Calculated properties

Fe2Pt2Ni3 (Cmmm), +0.5% uniaxial deformation along [100] by PBEsol+DMFT => maximum dynamically screened moment of a d shell in the paramagnetic state 2.231 Bohr magnetons, max. instantaneous d moment 2.596 Bohr magnetons
YCd3 (Cmcm), at 2 GPa by HISS => electronic DOS in a window of about ±0.2 eV centered on the Fermi energy 0.382 states/eV per atom
Fe2Mo (P63/mmc) by vdW-DF2 (remark: doubtful) => total magnetic moment per atom 0.42 μB/atom
BiCuO2 (R-3m) by GAM => calculated energy gap 0.80 eV